Simulation summary

Calculations on orthorhombic BeTe₂Zn [Pmc2₁] with r2SCAN+rVV10 yield a root-mean-square displacement of Zn along one axis at 298 K of 0.112 angstrom, a root-mean-square displacement of Be along one axis at 298 K of 0.110 angstrom and a root-mean-square displacement of Te along one axis at 298 K of 0.094 angstrom.
With r2SCAN+U, we obtain for Sr3Mn2O6 [R-3c] a root-mean-square displacement of Sr along one axis at 298 K of 0.072 angstrom, a root-mean-square displacement of Mn along one axis at 298 K of 0.067 angstrom and a root-mean-square displacement of O along one axis at 298 K of 0.079 angstrom.
Calculations on rhombohedral F₁₅InZr₃ [R-3c] with r2SCAN yield a root-mean-square displacement of In along one axis at 298 K of 0.071 angstrom, a root-mean-square displacement of Zr along one axis at 298 K of 0.062 angstrom and a root-mean-square displacement of F along one axis at 298 K of 0.111 angstrom.
Calculations on rhombohedral B₂CeCrO₆ [R-3] with r2SCAN+U yield a root-mean-square displacement of Ce along one axis at 298 K of 0.082 angstrom, a root-mean-square displacement of Cr along one axis at 298 K of 0.063 angstrom, a root-mean-square displacement of B along one axis at 298 K of 0.074 angstrom and a root-mean-square displacement of O along one axis at 298 K of 0.088 angstrom.
Calculations on rhombohedral B₆Ni₁₂Sr [R-3m] with r2SCAN yield a root-mean-square displacement of Sr along one axis at 298 K of 0.077 angstrom, a root-mean-square displacement of Ni along one axis at 298 K of 0.064 angstrom and a root-mean-square displacement of B along one axis at 298 K of 0.077 angstrom.
With r2SCAN, we obtain for orthorhombic BaGa₂O₃S [Imm2] a root-mean-square displacement of Ba along one axis at 298 K of 0.100 angstrom, a root-mean-square displacement of Ga along one axis at 298 K of 0.084 angstrom, a root-mean-square displacement of O along one axis at 298 K of 0.113 angstrom and a root-mean-square displacement of S along one axis at 298 K of 0.096 angstrom.
With r2SCAN+rVV10, we obtain for AgIn2AsS2 [I-4m2] a root-mean-square displacement of Ag along one axis at 298 K of 0.196 angstrom, a root-mean-square displacement of In along one axis at 298 K of 0.119 angstrom, a root-mean-square displacement of As along one axis at 298 K of 0.111 angstrom and a root-mean-square displacement of S along one axis at 298 K of 0.129 angstrom.
Calculations on α-Na₃S₄Sb with r2SCAN yield a root-mean-square displacement of Na along one axis at 298 K of 0.213 angstrom, a root-mean-square displacement of Sb along one axis at 298 K of 0.123 angstrom and a root-mean-square displacement of S along one axis at 298 K of 0.156 angstrom.
With r2SCAN, we obtain for monoclinic CaO₆Sr₂Te [P2₁/c] a root-mean-square displacement of Sr along one axis at 298 K of 0.087 angstrom, a root-mean-square displacement of Ca along one axis at 298 K of 0.070 angstrom, a root-mean-square displacement of Te along one axis at 298 K of 0.055 angstrom and a root-mean-square displacement of O along one axis at 298 K of 0.093 angstrom.
With r2SCAN+U, we obtain for Tutton's salt Cs₂Mn(SO₄)₂·6H₂O a root-mean-square displacement of Cs along one axis at 298 K of 0.170 angstrom, a root-mean-square displacement of Mn along one axis at 298 K of 0.140 angstrom, a root-mean-square displacement of H along one axis at 298 K of 0.196 angstrom, a root-mean-square displacement of S along one axis at 298 K of 0.136 angstrom and a root-mean-square displacement of O along one axis at 298 K of 0.169 angstrom.
Calculations on monoclinic CoF₆LiSr [P2₁/c] with r2SCAN+U yield a root-mean-square displacement of Li along one axis at 298 K of 0.135 angstrom, a root-mean-square displacement of Sr along one axis at 298 K of 0.095 angstrom, a root-mean-square displacement of Co along one axis at 298 K of 0.090 angstrom and a root-mean-square displacement of F along one axis at 298 K of 0.125 angstrom.
Calculations on AgInSiSe4 [I-4] with r2SCAN+rVV10 yield a root-mean-square displacement of Ag along one axis at 298 K of 0.171 angstrom, a root-mean-square displacement of In along one axis at 298 K of 0.124 angstrom, a root-mean-square displacement of Si along one axis at 298 K of 0.114 angstrom and a root-mean-square displacement of Se along one axis at 298 K of 0.129 angstrom.
Calculations on rhombohedral AgSScSe [R3m] with r2SCAN yield a root-mean-square displacement of Ag along one axis at 298 K of 0.207 angstrom, a root-mean-square displacement of Sc along one axis at 298 K of 0.103 angstrom, a root-mean-square displacement of Se along one axis at 298 K of 0.103 angstrom and a root-mean-square displacement of S along one axis at 298 K of 0.098 angstrom.
With r2SCAN+U, we obtain for monoclinic GdMoO₆Sr₂ [P2₁/c] a root-mean-square displacement of Sr along one axis at 298 K of 0.089 angstrom, a root-mean-square displacement of Gd along one axis at 298 K of 0.066 angstrom, a root-mean-square displacement of Mo along one axis at 298 K of 0.058 angstrom and a root-mean-square displacement of O along one axis at 298 K of 0.094 angstrom.
With r2SCAN, we obtain for Sc3AlO6 [R-3] a root-mean-square displacement of Sc along one axis at 298 K of 0.059 angstrom, a root-mean-square displacement of Al along one axis at 298 K of 0.059 angstrom and a root-mean-square displacement of O along one axis at 298 K of 0.068 angstrom.
With r2SCAN, we obtain for Na6MnS4 [P63mc] a root-mean-square displacement of Na along one axis at 298 K of 0.151 angstrom, a root-mean-square displacement of Mn along one axis at 298 K of 0.110 angstrom and a root-mean-square displacement of S along one axis at 298 K of 0.123 angstrom.